Calculated properties

formula & case & method & remark & result \\
\hline
interstitial oxygen near the 4H-SiC(1$\bar{1}$00)/SiO$_{2}$ interface & bonded to 1 C + 1 Si at q = +1 and to 2 Si at q = -2, 4H-SiC, 0.0 Å from interface 2 & TASK & one site in one model; one charge is only metastable; the same calculation in HSE06 missed its lab check & transition level above valence band of 4H-SiC (+1/0) -0.24 eV \\
interstitial carbon near the 4H-SiC(0001)/Al$_{2}$O$_{3}$ interface & 0.5 Å into a-Al$_{2}$O$_{3}$ from interface 2 (C-face 4H-SiC(000$\bar{1}$)/Al$_{2}$O$_{3}$), coordinated by 1 C and 3 Si in charge state +2, by 2 Al, 1 C and 1 Si in charge state -4 & r2SCAN meta-GGA & one site in one model; one charge is only metastable; the glass itself may hold the carrier; includes a wider rearrangement of the stack; involves a charge that breaks a bond of the interface's own; the defect moves or rebonds away from this site; not converged with the cell's size; the same calculation in HSE06 missed its lab check & transition level above valence band of 4H-SiC (-3/-4) 2.77 eV \\